According to HSE06, the vacancy–Mg complex (Vac_P–Mg_Ga) in zinc-blende GaP in F-43m (charge -1, spin 1/2, about Cs symmetry, nucleus: Ga with 4 P at 2.35 to 2.36 Å, 3.95 Å from the atom with the most spin, mean of 2 alike) has a net unpaired spin inside the atomic Voronoi polyhedron of 0.025 electrons, a PAW-sphere s spin population of the atom of 0.008 electrons, a N_p↑ − N_p↓ in the atom's PAW sphere of 0.012 electrons and a d-orbital spin population in the atom's PAW sphere of 0.004 electrons.
At the RPBE on rescaled r²SCAN geometries level, Cl at a vacancy trap on the N sublattice of HfN in Fm-3m (Cl coordination: 6 Hf + 12 N) (remark: not checked against measurements; the small cell strains the interstitial, raising its energy) shows an interstitial Cl–vacancy binding energy without zero-point correction (positive = attractive) of 4.83 eV and a Cl–vacancy binding energy (relative to interstitial Cl, positive for attraction, with r2SCAN ZPE correction) of 4.83 eV.
According to r²SCAN ΔSCF on r²SCAN+rVV10 geometries, a Cl atom (in Cl3Ti; bonded to Ti, and to La of the surface; accepting 2 H bonds from O; one of 2 alike) of the adsorbed product of the step O-H* + TiCl4 → O-TiCl3* + HCl on hydroxylated hexagonal La2O3(0001) (10.0 OH/nm²) (coverage 0.83 × 10¹⁴ cm⁻²) (remark: its lab check passed, but had no case like this; one of several forms of this termination; the surface is metastable, as it has a lower form; the product may have lower forms; a little less sure, as it converged slowly) has a binding energy E_b of the chlorine 2p3/2 level with respect to the vacuum level of the surface without adsorbates (calibrated to one measured line) of 202.03 eV.
At the DD-PBE0 on HSE06 geometries level, an Ir substitutional on In (Ir_In) in bixbyite In2O3 in Ia-3 (charge +2, spin 1, on the In site with 6 O at a mean 2.18 Å, about Ci symmetry, nucleus: In with 6 O at 2.10 to 2.41 Å, 3.39 Å from the atom with the most spin, mean of 2 alike) (remark: the isotropic part lacks core polarization) shows a ¹¹⁵In isotropic hyperfine constant of 38.1 MHz and an axial hyperfine parameter b for indium-115 (with A∥ = a + 2b) of 4.14 MHz.
According to transition-state theory on r²SCAN+rVV10, one H2O molecule in vitreous As2Se3 (at the limiting aperture of a single model cell, centered 2.18 Å from the closest atom of the undeformed glass, with a nearest contact of 2.28 Å from diffusant H to network Se) (remark: not checked against measurements; a learned potential made the glass; uncertain by an order of magnitude or more; a real film may be far more permeable) has a log_10 of the 200 °C dilute-gas permeability through that cell, expressed in mol s⁻¹ m⁻¹ Pa⁻¹ of -15.3 and a log_10 of the 400 °C dilute-gas permeability through that cell, expressed in mol s⁻¹ m⁻¹ Pa⁻¹ of -15.2.
At the PBE0-D3(BJ)//ωB97X-D3(BJ) level, the gas-phase conversion of Ta(CH3)3ClI to Ta(CH3)3I2 via protonolysis by HI with release of HCl (remark: the same calculation in ωB97M-V missed its lab check on transition metals' reaction enthalpies) shows a heat of reaction ΔH at 298 K of 18.2 kJ mol⁻¹.
At the r2SCAN level, a Zn atom (bonded to 4 O; 3.53 Å from the defect) at an O vacancy (charge +2; the missing O was bonded to 1 In and 2 Ga; nearest metals In at 2.3 Å, Ga at 2.3 Å, Ga at 2.4 Å, In at 2.9 Å and In at 3.4 Å) in non-crystalline In–Ga–Zn oxide with [In]:[Ga]:[Zn] = 3:2:1 (remark: not checked against measurements; a learned potential made the glass; includes a lasting rearrangement of the glass; without the cell's charged background, about 0.2 eV higher per unit of positive charge; with the core hole its sign may differ) shows an initial-state ΔBE(Zn 1s) vs. the Zn mean in the defect-free film of -0.03 eV and an initial-state zinc 1s core-electron binding energy minus that of the same atom without the defect of 0.07 eV.
According to r²SCAN+rVV10//rev-vdW-DF2, NiCp(NO) adsorbed on Ni-terminated δ-Ni2Si(100) (axes b < a < c) precovered with 13.4 Si per nm² (supercell area of 1.05 nm²) (remark: the same calculation in rev-vdW-DF2 missed its lab check on clean surfaces; an adsorbed state may be short-lived) has an E_ads (negative if bound) of -3.28 eV.
According to r²SCAN-D4//ωB97X-D3(BJ), an intermediate of the gas-phase ligand exchange Rh(EtCp)(CO)2 + AlCl3 → RhCl(CO)2 + Al(EtCp)Cl2 (singlet state, old and new bonds both present) (remark: not checked against measurements) has an enthalpy minus the summed enthalpies of the isolated reactants, all at 298 K of -28.1 kJ mol⁻¹.
At the r²SCAN+rVV10 level, an isolated Co adatom on Ta(110) with 25% Cr in the top layer (remark: this method missed its lab check on metal adatoms; functionals disagree on its spin; the added element's arrangement is assumed) shows an adsorption energy relative to the free atom (negative = bound) of -4.567 eV.
At the r²SCAN-D4/SMD//B3LYP-D4 level, the aqueous cleavage of the Ti-N bond of Ti(OOH)(OH)2-NHTi(OH)3 (a cluster model of titanium nitride in peroxide) by HF2⁻ (3 further explicit waters, etchant at 1 mol/L, a path on which the metal first binds the new group) (remark: this method missed its lab check; includes the metal's uptake of water; the metal may hold too few waters; forms with a further bridge, which can be much lower, were left out) shows a Gibbs energy change ΔG for forming the prereaction complex from the separated reactants at 25 °C of -9.8 kJ mol⁻¹, a Gibbs energy of activation Δ‡G for TS1 measured from the isolated reactants (formation of the Ti-F bond, 25 °C) of -3.1 kJ mol⁻¹, a ΔG(INT) relative to isolated reactants (bond unbroken, new metal-bound group other than H₂O, T = 25 °C) of -50.5 kJ mol⁻¹ and a Gibbs energy ΔG of the post-reactive complex relative to the reactants at infinite separation (25 °C) of -111.5 kJ mol⁻¹.
According to HSE06, a Ni substitutional on B (Ni_B) in zinc-blende BN (charge 0, spin 3/2, about Td symmetry, nucleus: Ni with 4 N at 1.79 Å, part of the defect and with the most spin) (remark: transition-metal guests' couplings missed their lab check; the orbital term is left out, and may be large) has a ⁶¹Ni anisotropic hyperfine coupling (A_∥ − A_iso)/2 of 0.00 MHz.
At the HSE06//r²SCAN+rVV10 level, single-layer MoS2 with 8.6 adsorbed Cl atoms per nm² (1.40 nm² supercell) (remark: a rebuilt layer, which a real surface needn't reach; its electronic state is in doubt) shows a highest occupied state of the slab relative to the vacuum level of -6.51 eV and a vacuum-aligned CBM energy of the slab of -6.06 eV.
According to G0W0@ωB97X-D3(BJ)//ωB97X-D3(BJ), gaseous Cr(PF3) (name: (trifluorophosphine)chromium) (remark: not checked against measurements) has an E_B of occupied level 1 (numbered from the HOMO, degenerate levels grouped) of 6.2 eV, an E_B of occupied level 2 (numbered from the HOMO, degenerate levels grouped) of 7.8 eV, an E_B of occupied level 3 (numbered from the HOMO, degenerate levels grouped) of 7.9 eV, an E_B of occupied level 4 (numbered from the HOMO, degenerate levels grouped) of 12.8 eV, an E_B of occupied level 5 (numbered from the HOMO, degenerate levels grouped) of 13.3 eV and an E_B of occupied level 6 (numbered from the HOMO, degenerate levels grouped) of 16.3 eV.
According to r²SCAN + harmonic transition-state theory, oxygen vacancy near the Al2SiO5/GaN(0001) interface (2.4 Å into the amorphous Al2SiO5 from interface 1, the Ga face, (0001), of GaN against Al2SiO5, total charge 0, reaction: Si-Si + H2 → Si-H + H-Si) (remark: one path at one site in one model; the reactants have a lower arrangement; only H's modes are counted; no tunnelling; not checked against measurements) has a hydrogen/deuterium rate ratio of the forward reaction at 125 °C of 3.8 and a hydrogen/deuterium rate ratio of the forward reaction at 400 °C of 2.6.
At the BEEF-vdW on rev-vdW-DF2 geometries level, an ordered monolayer of the alcohol C4H10O (R-OH → RO* + ½ H2, R = butyl) on pristine (111) facet of Ir (3.93 molecules per square nanometre, with 1 in the computational cell) (remark: not checked against measurements) shows a φ (uncoated substrate) of 5.71 eV.
At the r2SCAN level, H_i in the interfacial region of Si2N2O on Si(001) (bonded to 2 Si (charge +1) or 1 Si (charge -1), 8.4 Å into Si from interface 1) (remark: one site in one model; a metastable level in HSE06; the same calculation in HSE06 missed its lab check) shows an ε(+1/0) − E_VBM, Si of 0.66 eV and an ε(0/-1) − E_VBM, Si of 0.54 eV.
At the r²SCAN+rVV10 + harmonic transition-state theory on rescaled r²SCAN geometries and vibrations level, F diffusing interstitially in MoSi2 in I4/mmm (direction of highest diffusivity, in the (001) plane, exposed to F2 at 1 bar, treated as a dilute solid solution with no compound precipitation) (remark: not checked against measurements) shows a base-10 logarithm of the permeability in atoms per meter per second at 100 °C of -20.7, a base-10 logarithm of the permeability in atoms per meter per second at 400 °C of -3.3 and a base-10 logarithm of the permeability in atoms per meter per second at 800 °C of 4.8.
At the binary-encounter-Bethe (BEB) theory on G0W0 levels//ωB97X-D3(BJ) level, gaseous InMe2(NSi2H6) (name: (disilylamido)dimethylindium) (remark: not checked against measurements) shows a total electron ionization cross section at 70 eV of 22.0 Å², a total electron ionization cross section at 100 eV of 21.0 Å², a total electron ionization cross section at 200 eV of 16.4 Å², a total electron ionization cross section at 500 eV of 9.57 Å² and a total electron ionization cross section at 1000 eV of 5.80 Å².
According to rev-vdW-DF2, the elementary step CH3CH2OH* → CH2CH2OH* + H* on CH2CHCH2-covered Mo(110) with 2.7 preadsorbed CH2CHCH2 per nm² (supercell area of 1.12 nm²) (remark: this method missed its lab check on clean surfaces' barriers; any barrier to entering the layer is left out) has an E_a,app (from the gas-phase reactant) of 0.02 eV.
At the PBEsol level, B atoms dispersed at random in the lattice interstices of Co in P6_3/mmc (3.1 for every 100 sites of the host lattice, starting from ferromagnetic order) shows a root-mean-square displacement of atoms from their ideal lattice positions of 0.07 Å, an ε₁,max over all cells, relative to the perfect crystal at equal volume, ±2 points of 0.3 % and an average CN (interstitial–Co) of 6.
According to r2SCAN, intergranular diffusion of Mg along the Σ5 (310)[001] symmetrical tilt boundary in fcc Rh (remark: this method missed its lab check) has a segregation energy referenced to the solute's lowest-energy site in bulk Rh (negative values favor segregation) of -0.48 eV.
At the r²SCAN ΔSCF on r²SCAN+rVV10 geometries level, a Sn atom (in C6H18SbSi2Sn; bonded to Sb, and to O of the surface) of the adsorbed product of the step O-SnCl* + Sb(SiMe3)3 → O-Sn(Sb(SiMe3)2)* + SiMe3Cl (earlier: SnCl2 binds at O-H and loses Cl as HCl) on α-cristobalite SiO2(101) with 4.9 single silanols per nm² (coverage 0.61 per nm²) (remark: not checked against measurements; the product may have lower forms) shows an initial-state part of BE(Sn 3d5/2) − BE(3d5/2 of Sn bonded to 2 Cl in SnCl2 gas) of -1.07 eV.
At the rev-vdW-DF2//r²SCAN+rVV10 level, the reaction Ge(hfac)4* + 4 H* (on O) → Ge vacancy holding 4 H + Ge(hfac)4(g) at a top Ge atom (originally bonded to 5 O) on clean (110) facet of rutile-structured GeO2 (1.43 nm² supercell) (remark: not checked against measurements; a state may be metastable; crowded by its periodic images; sensitive to the slab's thickness) shows a ΔE_des of the etch product of 1.72 eV.
According to DD-PBE0 on HSE06 geometries, a vanadium substitutional on Ga in cubic GaAs (charge -1, spin 3/2, about C3v symmetry, nucleus: Ga with 4 As at 2.44 to 2.47 Å, 3.98 Å from the atom with the most spin, mean of 6 alike) (remark: the isotropic part lacks core polarization) has a ⁶⁹Ga isotropic hyperfine coupling of 38.4 MHz and a ⁶⁹Ga anisotropic hyperfine parameter b (A∥ = a + 2b) of 0.69 MHz.
According to DD-r²SCAN, the S–B complex (S_C–B_C) in cubic diamond (C) (minimum-energy configuration at every charge state) has a V_rel (q = -1, E_F = VBM) of 10.2 Å^3, a defect relaxation volume in charge state -1 at E_F = E_CBM of 9.4 Å^3, a minimum dE_f/dε over defect orientations for biaxial tensile strain in the (001) plane, q = -1, E_F at the VBM of -840 meV/%, an upper bound over defect orientations of the formation energy change per unit tensile biaxial strain in the (001) plane, charge -1, Fermi level at VBM of -383 meV/%, a rate of change of the formation energy with uniaxial-stress tensile strain along [110], q = -1, Fermi energy at the valence band edge, lowest value over orientations of -671 meV/% and a maximum strain derivative of the defect formation energy over orientations, uniaxial tension along [110], charge state -1, Fermi level at the VBM of -160 meV/%.
At the HSE06 level, the C–C complex (C_O–C_O) in ferroelectric orthorhombic HfO2 (charge -1, spin 1/2, on the O site with 4 Hf at a mean 2.18 Å and the O site with 4 Hf at a mean 2.18 Å, about C1 symmetry, nucleus: Hf with 6 O at 2.05 to 2.27 Å and 1 C at 2.33 Å, 3.56 Å from the atom with the most spin) (remark: hardly checked against measurements for such a metal; the electron may be partly the host's own; the orbital term is left out, and may be large; the isotropic part lacks core polarization) shows a ¹⁷⁷Hf isotropic hyperfine parameter a_iso of 76.3 MHz and a dipolar ¹⁷⁷Hf hyperfine coupling constant T (A∥ = a_iso + 2T) of 4.15 MHz.
According to PBEsol with a finer k-mesh on r²SCAN+rVV10 geometries, the Ru/o-ZrO2/Ru stack in short circuit ((111)-oriented Pca2_1 film, (0001)-oriented metal) (6 cation planes thick, hcp Ru strained to fit the film, abrupt single-domain model, polarization counted from cubic fluorite, polarized from bottom to top, with one O vacancy just above cation plane 1 from the bottom (by its place in the cubic fluorite), on a site that is fourfold in the bulk, one per 46 Å², neutral cell) (remark: not checked against measurements; includes a local reversal of the film's polarization) has an uncorrected vacancy formation energy referenced to O2 at 0 K of 4.49 eV.
According to ωB97M-V//ωB97X-D3(BJ), the reactant complex of the gas-phase abstraction Ti(N(CH3)2)3Cp + OH → Ti(CH3NCH2)(N(CH3)2)2Cp + H2O (spin multiplicity 2) (remark: not checked against measurements) has an enthalpy minus the summed enthalpies of the isolated reactants, all at 298 K of -155.0 kJ mol⁻¹.
At the LAK on r²SCAN geometries level, InAlP2(P-4m2):Ge_P 1.56%, 3.4×10²⁰ cm⁻³ (ordered alloy supercell, periodic charge-neutral doping, pristine r2SCAN lattice constants, SOC not included) (remark: not checked against measurements) shows a theoretical E_g (undoped host) of 2.325 eV.
At the ωB97M-V/SMD//B3LYP-D4 level, the second transition state in the aqueous cleavage of the Ga-O bond of GaCl2(H2O)-OGa(OH)2(H2O) (a cluster model of Ga2O3) by HCl (3 further explicit waters, etchant at 1 mol/L, its parts already together, a path on which the metal first binds the new group; at this point: Ga-O breaks) shows a Wiberg bond index of the Ga–O bond to the leaving group of 0.11, a charge of the central Ga in Knizia's intrinsic atomic orbital scheme of 0.90 e and an IAO-derived partial atomic charge on the O being displaced of -0.88 e.
At the LAK on r²SCAN geometries level, a Zn atom (neighbours O at 1.94, 2.02 and 2.10 Å; H at 1.63 Å; nearest metal Ga at 2.86 Å; 1.63 Å from the defect) at an O vacancy holding two H (charge +2; as one H on metal and a hydroxyl; the missing O was bonded to 2 Ga and 2 Zn; nearest metals Ga at 1.9 Å, Zn at 1.9 Å, Ga at 2.4 Å, Zn at 2.5 Å and Zn at 3.3 Å) in amorphous Ga-Zn oxide (Ga:Zn = 2:1) (remark: such values missed their lab check; a learned potential made the glass) shows a ⁶⁷Zn NQCC (C_Q) of 25.4 MHz and an EFG asymmetry parameter η of 0.35.